DFT results

formula  space group  observed  method  result
trigonal Al6CuPt2  P-3m1, no. 164  -  PET-OMAD-S (machine-learned potential)  G_Hill 42.23 GPa; modulus of elasticity (Hill average) 112.3 GPa; elastic constant C11 167.0 GPa; elastic constant C12 80.39 GPa; elastic constant C13 77.13 GPa; elastic constant C33 186.5 GPa
hexagonal LaPt2Zn3  P6/mmm, no. 191  -  SevenNet-l3i5 (machine-learned potential)  G_Hill 35.39 GPa; modulus of elasticity (Hill average) 96.62 GPa; elastic constant C11 148.9 GPa; elastic constant C12 89.80 GPa; elastic constant C13 102.5 GPa; elastic constant C33 206.0 GPa
rock-salt GaAs  Fm-3m  GaAs (F-43m): shear modulus 47 GPa (polycrystal, 298 K), Young's modulus 119 GPa (single crystal)  GFN1-xTB (tight binding)  G_Hill 25.48 GPa; modulus of elasticity (Hill average) 68.14 GPa; elastic constant C11 130.3 GPa; elastic constant C12 39.42 GPa; elastic constant C44 16.95 GPa
rhombohedral CSeZr2  R-3m, no. 166  -  PET-MAD-S 1.6 (machine-learned potential)  G_Hill 99.33 GPa; modulus of elasticity (Hill average) 242.4 GPa; elastic constant C11 266.1 GPa; elastic constant C12 74.25 GPa; elastic constant C13 79.84 GPa; elastic constant C33 300.9 GPa
rhombohedral S2Se2TeZn5  R3m, no. 160  -  Stillinger-Weber (force field)  G_Hill 34.24 GPa; modulus of elasticity (Hill average) 91.20 GPa; elastic constant C11 155.5 GPa; elastic constant C12 76.47 GPa; elastic constant C13 58.77 GPa; elastic constant C33 123.6 GPa
rhombohedral As3Sb5  R3m, no. 160  -  SevenNet-l3i5 (machine-learned potential)  G_Hill 16.43 GPa; modulus of elasticity (Hill average) 42.33 GPa; highest zone-center phonon frequency of the computed cell 188.8 cm⁻¹; ΔH_mix from the R-3m end members Sb and As 4.944 meV/atom
monoclinic C3N3Nb2Zr4  Pm, no. 6  -  PET-OMat-S (machine-learned potential)  G_Hill 147.6 GPa; modulus of elasticity (Hill average) 368.7 GPa; highest zone-center phonon frequency of the computed cell 609.7 cm⁻¹
tetragonal AsCa4OSb  I4mm, no. 107  -  SevenNet-0+D3(BJ) (machine-learned potential)  G_Hill 23.21 GPa; modulus of elasticity (Hill average) 60.61 GPa; elastic constant C11 98.30 GPa; elastic constant C12 36.52 GPa; elastic constant C13 34.09 GPa; elastic constant C33 69.18 GPa
zinc-blende InP  F-43m  shear modulus 34 GPa, Young's modulus 89 GPa, C11 101.1 GPa (zincblende, 300 K), C12 57.6 GPa (cubic ZnS structure), C44 46 GPa (single crystal, 298 K), longitudinal speed of sound 5.13 km/s  PBE  G_Hill 31.35 GPa; modulus of elasticity (Hill average) 80.04 GPa; elastic constant C11 87.33 GPa; elastic constant C12 45.98 GPa; elastic constant C44 41.43 GPa; polycrystalline longitudinal sound velocity 4.710 km/s
monoclinic Ag4BrCl4CsIK  Pm, no. 6  -  PBEsol  G_Hill 3.35 GPa; modulus of elasticity (Hill average) 9.05 GPa; highest zone-center phonon frequency of the computed cell 223.2 cm⁻¹; isotropic Poisson ratio (VRH) 0.350; polycrystalline longitudinal sound velocity 1.826 km/s; transverse wave speed cT in a polycrystalline solid 0.877 km/s
B6N3As2P  P31m  -  PBE  G_Hill 133.5 GPa; modulus of elasticity (Hill average) 324.8 GPa; highest zone-center phonon frequency of the computed cell 945.3 cm⁻¹; formation energy referenced to the P3m1 phases of B2NP and B2NAs 0.258 meV/atom; isotropic Poisson ratio (VRH) 0.217; Vickers hardness predicted by an empirical model 20.15 GPa
monoclinic Al4InN6Sc  Cm, no. 8  -  PET-OMAD-S (machine-learned potential)  G_Hill 141.2 GPa; modulus of elasticity (Hill average) 351.5 GPa; highest zone-center phonon frequency of the computed cell 758.2 cm⁻¹; formation energy referenced to the C2/m phases of Sc5InN6 and Al5InN6 57.83 meV/atom
monoclinic AlGaInP3  Cm, no. 8  -  SevenNet-0+D3(BJ) (machine-learned potential)  G_Hill 29.51 GPa; modulus of elasticity (Hill average) 78.95 GPa; isotropic Poisson ratio (VRH) 0.337; Vickers hardness predicted by an empirical model 4.457 GPa; polycrystalline longitudinal sound velocity 5.578 km/s; transverse wave speed cT in a polycrystalline solid 2.763 km/s
orthorhombic Ir2MoSi2Zr  Pmc2_1, no. 26  -  MACE-MPA-0 (machine-learned potential)  G_Hill 105.1 GPa; modulus of elasticity (Hill average) 274.9 GPa; isotropic Poisson ratio (VRH) 0.307; polycrystalline longitudinal sound velocity 5.734 km/s; transverse wave speed cT in a polycrystalline solid 3.025 km/s; Debye temperature (elastic) 407.2 K
monoclinic Cd2Cl6Zn  C2/m, no. 12  -  PET-OMAD-S+D3(BJ) (machine-learned potential)  G_Hill 13.07 GPa; modulus of elasticity (Hill average) 33.63 GPa; isotropic Poisson ratio (VRH) 0.287
rhombohedral I2Sn  R-3m, no. 166  -  rVV10  G_Hill 7.42 GPa; modulus of elasticity (Hill average) 19.46 GPa; elastic constant C11 28.26 GPa; elastic constant C12 12.30 GPa; elastic constant C13 12.23 GPa; elastic constant C33 24.89 GPa